DFT results

| Compound | Symmetry | Method | CIELAB lightness | Redness (a*) | CIELAB yellow-blue coordinate b* | C* (CIELAB color) |
|---|---|---|---|---|---|---|
| Y3Zn2In9 | Immm | r2SCAN | 85 | 1 | -1 | 1 |
| CaYAu6 | C2/m | r2SCAN | 84 | 4 | 18 | 19 |